{"compound": "La2In", "space_group": "No. 194", "method": "GGA-PBE", "mean density of states in a window of roughly ±0.2 eV centred on E_F [states/eV per atom]": 1.597}